DFT results

formula; case; theory; remark; result
amorphous SiO2 with 4.1 OH per nm²; "reaction O-H* + (O)2Ta(NMe2)3* → (O)3Ta(NMe2)2* + HNMe2 (later ligand exchange; following O-H* + Ta(NMe2)5 → O-Ta(NMe2)4* + HNMe2 and then O-H* + O-Ta(NMe2)4* → (O)2Ta(NMe2)3* + HNMe2; the grafted Ta is bonded to two O of the surface), 1.45 nm² cell"; r2SCAN+rVV10; one patch of a glass that a learned potential made; "post-reaction HOMO level of the slab relative to E_vac (any gaseous by-product removed) -5.72 eV; lowest unoccupied energy level of the product slab with respect to vacuum, without any gaseous by-product -1.84 eV; post-step minus pre-step surface dipole moment per cell (outward positive, any released gas excluded) 0.13 e Å"
amorphous indium gallium oxide with an atomic In:Ga ratio of 1:5; "Ga atom (bonded to 5 O; 3.71 Å from the defect) at interstitial H (charge -1; as a hydroxyl; nearest metals Ga at 2.3 Å, Ga at 2.8 Å, Ga at 2.8 Å, Ga at 2.8 Å and Ga at 3.2 Å)"; LAK on r2SCAN geometries; "such values missed their lab check; a learned potential made the glass; the structure isn't a minimum in HSE06; metals trap two of the electrons, and in HSE06 such forms are almost never as stable as charge +1; the sign means little, as η is near 1"; ⁷¹Ga quadrupole coupling C_Q (eQV_zz/h) 10.6 MHz
amorphous InGaZnO4; "Ga atom (neighbours O at 1.81, 1.88, 1.90 and 2.16 Å; nearest metal Zn at 2.98 Å; 2.13 Å from the defect) at an O vacancy with one H 3.5 Å away (charge 0; as H on metal; the missing O was bonded to 1 In, 1 Ga and 2 Zn; the metals nearest to the vacant site are Zn at 1.6 Å, Ga at 2.1 Å, Zn at 2.2 Å, Zn at 2.2 Å and Zn at 3.6 Å)"; r2SCAN; "not checked against measurements; a learned potential made the glass; this method's Ga and In couplings were 30 to 70% too small in two measured radicals; the isotropic part lacks core polarization; this form is never the stable one in HSE06"; "a_iso for ⁶⁹Ga 198 MHz; principal value of A(⁶⁹Ga) with the smallest magnitude 163 MHz; principal ⁶⁹Ga hyperfine coupling constant of intermediate magnitude 167 MHz; largest-magnitude principal value of the ⁶⁹Ga hyperfine tensor 263 MHz"
outward hopping of O atoms at the Ti5Si3(0001) surface with Si/Ti termination; 2.1 O/nm², most stable site at 2.15–4.3 Å depth → most stable site at depth ≤ 2.15 Å; r2SCAN+rVV10 on rescaled rev-vdW-DF2 geometries; "not checked against measurements; the slab may have a lower magnetic state"; ZPE-uncorrected overall barrier 2.84 eV